[Boltzmann equation in r²SCAN+U] MgNiMnF6 (P21/c) (remark: without scattering by spins): ratio of maximum to minimum directional lattice thermal conductivity at room temperature from the Boltzmann transport equation with r2SCAN+U = 1.36, minimum over directions of the lattice thermal conductivity κ_l at room temperature from Boltzmann transport using r2SCAN with a Hubbard U correction = 4.38 W/mK, r2SCAN+U direction-averaged lattice thermal conductivity κ_L at room temperature = 5.40 W/mK
[Boltzmann equation in r²SCAN+U] MnAl2O4 (P4122) (remark: without scattering by spins): ratio of maximum to minimum directional lattice thermal conductivity at room temperature from the Boltzmann transport equation with r2SCAN+U = 1.10, lowest directional κ_L at room temperature (r²SCAN+U) = 16.8 W/mK, r2SCAN+U BTE lattice thermal conductivity κ_lat at room temperature, averaged over x, y and z = 17.30 W/mK
[Boltzmann equation in r²SCAN+U] SrW2O6 (C2/m, monoclinic) (remark: without scattering by spins): ratio of maximum to minimum directional lattice thermal conductivity at room temperature from the Boltzmann transport equation with r2SCAN+U = 1.94, minimum over directions of the lattice thermal conductivity κ_l at room temperature from Boltzmann transport using r2SCAN with a Hubbard U correction = 2.98 W/mK, r2SCAN+U BTE lattice thermal conductivity κ_lat at room temperature, averaged over x, y and z = 4.67 W/mK, average κ_lat (r2SCAN+U, 300 K, grain size 50 nm) = 3.0 W/mK
[Boltzmann equation in r²SCAN+U] Sr(VO)2(PO4)2 (Fdd2, orthorhombic) (remark: without scattering by spins): ratio of maximum to minimum directional lattice thermal conductivity at room temperature from the Boltzmann transport equation with r2SCAN+U = 1.53, minimum over directions of the lattice thermal conductivity κ_l at room temperature from Boltzmann transport using r2SCAN with a Hubbard U correction = 3.59 W/mK, r2SCAN+U direction-averaged lattice thermal conductivity κ_L at room temperature = 4.30 W/mK
[Boltzmann equation in r²SCAN+U] CaCuPt2O6 (C2/m) (remark: without scattering by spins): ratio of maximum to minimum directional lattice thermal conductivity at room temperature from the Boltzmann transport equation with r2SCAN+U = 3.27, minimum over directions of the lattice thermal conductivity κ_l at room temperature from Boltzmann transport using r2SCAN with a Hubbard U correction = 5.21 W/mK, r2SCAN+U direction-averaged lattice thermal conductivity κ_L at room temperature = 12.8 W/mK
[Boltzmann equation in r²SCAN+U] Sr3Cu2O5 (Immm, orthorhombic) (remark: without scattering by spins): ratio of maximum to minimum directional lattice thermal conductivity at room temperature from the Boltzmann transport equation with r2SCAN+U = 1.51, minimum over directions of the lattice thermal conductivity κ_l at room temperature from Boltzmann transport using r2SCAN with a Hubbard U correction = 6.19 W/mK, r2SCAN+U BTE lattice thermal conductivity κ_lat at room temperature, averaged over x, y and z = 7.40 W/mK
[Boltzmann equation in r²SCAN+U] Ca2Cu3O5 (Cmmm, orthorhombic) (remark: without scattering by spins): ratio of maximum to minimum directional lattice thermal conductivity at room temperature from the Boltzmann transport equation with r2SCAN+U = 1.49, minimum over directions of the lattice thermal conductivity κ_l at room temperature from Boltzmann transport using r2SCAN with a Hubbard U correction = 5.27 W/mK, r2SCAN+U BTE lattice thermal conductivity κ_lat at room temperature, averaged over x, y and z = 6.33 W/mK, average κ_lat (r2SCAN+U, 300 K, grain size 50 nm) = 4.9 W/mK
[Boltzmann equation in r²SCAN+U] Mo2O3 (molybdenum(III) oxide) (Pbcn, orthorhombic) (remark: without scattering by spins): ratio of maximum to minimum directional lattice thermal conductivity at room temperature from the Boltzmann transport equation with r2SCAN+U = 1.15, minimum over directions of the lattice thermal conductivity κ_l at room temperature from Boltzmann transport using r2SCAN with a Hubbard U correction = 23.45 W/mK, r2SCAN+U direction-averaged lattice thermal conductivity κ_L at room temperature = 24.7 W/mK
[Boltzmann equation in r²SCAN+U] Ni9O10 (P-1, triclinic) (remark: without scattering by spins): ratio of maximum to minimum directional lattice thermal conductivity at room temperature from the Boltzmann transport equation with r2SCAN+U = 1.28, minimum over directions of the lattice thermal conductivity κ_l at room temperature from Boltzmann transport using r2SCAN with a Hubbard U correction = 10.48 W/mK, r2SCAN+U direction-averaged lattice thermal conductivity κ_L at room temperature = 12.21 W/mK
[Boltzmann equation in r²SCAN+U] Mg11NiO12 (P4/mmm, tetragonal) (remark: without scattering by spins): ratio of maximum to minimum directional lattice thermal conductivity at room temperature from the Boltzmann transport equation with r2SCAN+U = 1.20, minimum over directions of the lattice thermal conductivity κ_l at room temperature from Boltzmann transport using r2SCAN with a Hubbard U correction = 31.32 W/mK, r2SCAN+U BTE lattice thermal conductivity κ_lat at room temperature, averaged over x, y and z = 35.49 W/mK, average κ_lat (r2SCAN+U, 300 K, grain size 20 nm) = 10.2 W/mK
[Boltzmann equation in r²SCAN+U] CrHfSbO6 (Pnc2, orthorhombic) (remark: without scattering by spins): ratio of maximum to minimum directional lattice thermal conductivity at room temperature from the Boltzmann transport equation with r2SCAN+U = 1.67, lowest directional κ_L at room temperature (r²SCAN+U) = 8.70 W/mK, r2SCAN+U BTE lattice thermal conductivity κ_lat at room temperature, averaged over x, y and z = 12.00 W/mK
[Boltzmann equation in r²SCAN+U] double perovskite barium manganese tungstate (remark: without scattering by spins): ratio of maximum to minimum directional lattice thermal conductivity at room temperature from the Boltzmann transport equation with r2SCAN+U = 1.00, lowest directional κ_L at room temperature (r²SCAN+U) = 4.30 W/mK, r2SCAN+U BTE lattice thermal conductivity κ_lat at room temperature, averaged over x, y and z = 4.31 W/mK
[Boltzmann equation in r²SCAN+U] CuNbO3F (P-1, triclinic) (remark: without scattering by spins): ratio of maximum to minimum directional lattice thermal conductivity at room temperature from the Boltzmann transport equation with r2SCAN+U = 2.41, minimum over directions of the lattice thermal conductivity κ_l at room temperature from Boltzmann transport using r2SCAN with a Hubbard U correction = 3.49 W/mK, r2SCAN+U BTE lattice thermal conductivity κ_lat at room temperature, averaged over x, y and z = 6.61 W/mK, average κ_lat (r2SCAN+U, 300 K, grain size 20 nm) = 3.3 W/mK
[Boltzmann equation in r²SCAN+U] Cu2ScO4 (C2/c, monoclinic) (remark: without scattering by spins): ratio of maximum to minimum directional lattice thermal conductivity at room temperature from the Boltzmann transport equation with r2SCAN+U = 1.39, minimum over directions of the lattice thermal conductivity κ_l at room temperature from Boltzmann transport using r2SCAN with a Hubbard U correction = 11.42 W/mK, r2SCAN+U direction-averaged lattice thermal conductivity κ_L at room temperature = 13.24 W/mK
[Boltzmann equation in r²SCAN+U] GeVO4 (I4_1md, tetragonal) (remark: without scattering by spins): ratio of maximum to minimum directional lattice thermal conductivity at room temperature from the Boltzmann transport equation with r2SCAN+U = 1.28, minimum over directions of the lattice thermal conductivity κ_l at room temperature from Boltzmann transport using r2SCAN with a Hubbard U correction = 17.19 W/mK, r2SCAN+U BTE lattice thermal conductivity κ_lat at room temperature, averaged over x, y and z = 18.82 W/mK
[Boltzmann equation in r²SCAN+U] CuAl2O4 (copper aluminate) (I4_1/amd, tetragonal) (remark: without scattering by spins): ratio of maximum to minimum directional lattice thermal conductivity at room temperature from the Boltzmann transport equation with r2SCAN+U = 1.10, minimum over directions of the lattice thermal conductivity κ_l at room temperature from Boltzmann transport using r2SCAN with a Hubbard U correction = 5.99 W/mK, r2SCAN+U BTE lattice thermal conductivity κ_lat at room temperature, averaged over x, y and z = 6.20 W/mK, average κ_lat (r2SCAN+U, 300 K, grain size 20 nm) = 3.9 W/mK
[Boltzmann equation in r²SCAN+U] Mn2Ge3O8 (C2/m, monoclinic) (remark: without scattering by spins): ratio of maximum to minimum directional lattice thermal conductivity at room temperature from the Boltzmann transport equation with r2SCAN+U = 1.63, minimum over directions of the lattice thermal conductivity κ_l at room temperature from Boltzmann transport using r2SCAN with a Hubbard U correction = 8.41 W/mK, r2SCAN+U direction-averaged lattice thermal conductivity κ_L at room temperature = 10.98 W/mK